DFT-PBEsol gives a (10-10)-cut slab of NbMo2 (parent-cubic {211} orientation, with a thickness of about 12 Å) a vacuum work function of 4.04 eV.

DFT (LDA) gives a (010)-cut slab of MgAl5 (parent-cubic {110} orientation, with a thickness of about 7 Å) a vacuum work function of 3.95 eV.

MS2 gives a (100) slab of LaRhGe3 (#107) (4.4 Å thick film) a vacuum work function of 4.22 eV.

DFT-PBE gives the (11-20) surface of hcp Ru (P63/mmc) (5.4 Å film) a vacuum work function of 4.52 eV. When Ru (hcp, P63/mmc) is measured, the work function is 4.71 eV (298 K).

DFT-PBEsol predicts that a (001) slab of ZrSi2-type hafnium disilicide (7.3 Å thick film) has a vacuum work function of 4.35 eV. Measurements on HfSi2 (Cmcm) find a work function of 4.51 eV (298 K).

PBE+D3 gives the (100) surface of Ca2Au2Pb (P4/mbm) (7.8 Å film) a vacuum work function of 3.27 eV.

DFT (r2SCAN) gives a (111) slab of tungsten (W) (7.4 Å thick film) a vacuum work function of 4.31 eV. In the lab, the (111) surface of W (Im-3m) shows a work function of 4.6 eV ((111) face, clean substrate before CO adsorption).

DFT-PBEsol predicts that a (100) slab of FeTeS (#31) (5.4 Å thick film) (remark: doubtful) has a vacuum work function of 4.80 eV.